Computed values

We ran HSE06 on r2SCAN geometries on an In atom (bonded to 5 O; 3.68 Å from the defect) at an O vacancy (charge 0; the missing O was bonded to 1 Ga and 2 Zn; nearest metals Ga at 1.6 Å, Zn at 1.7 Å, Zn at 2.1 Å, Zn at 2.9 Å and Ga at 3.0 Å) in amorphous InGaZnO4 of low density (5.24 g/cm³) (remark: such values missed their lab check, which had only other elements; a learned potential made the glass; includes a lasting rearrangement of the glass) and found that its quadrupole coupling C_Q of ¹¹⁵In is 106 MHz.